First-principles data

NbW$_2$VS$_8$ [Pmm2, #25] by r2SCAN+D3(BJ)-ATM => total magnetic moment per atom 0.15 μB per atom
HfNbTi2O8 [Cmm2], at 10 GPa by r²SCAN => total magnetic moment per atom 0.09 μB per atom
TaCrS$_4$ [Cmmm, #65], uniaxial [010] strain of -1.5% by PBE => total magnetic moment per atom 0.45 μB per atom
Cu2MnSnTe4 [I-42m] by PBEsol => total magnetic moment per atom 0.56 μB per atom
V$_2$InCuO$_6$ [P4/mmm, #123] by PBE (remark: doubtful) => total magnetic moment per atom 0.09 μB per atom
Al$_{12}$Mn$_5$Eu$_2$ [R$\bar{3}$m, #166] by PBE+U => total magnetic moment per atom 0.23 μB per atom
Al$_3$GaEu [I$\bar{4}$m2, #119], biaxially strained by +1% in the (001) plane by PBEsol => total magnetic moment per atom 1.37 μB per atom
Pb$_6$NiCo$_2$Mn$_3$ [Cmmm, #65] by LDA => total magnetic moment per atom 0.52 μB per atom